Simulation summary

Crystal  Symmetry  Case  Functional  Volume per atom [Å^3/atom]
SnCdTeSe  P4/mmm  at 3 GPa  CHGNet 0.3.0 (machine-learned potential)  27.1